InGeSb (Pbcn) by r2SCAN+rVV10 -> cell volume per atom 30 Å³/atom
SnGe₂ (Cmc2₁, no. 36) by r2SCAN -> cell volume per atom 27 Å³/atom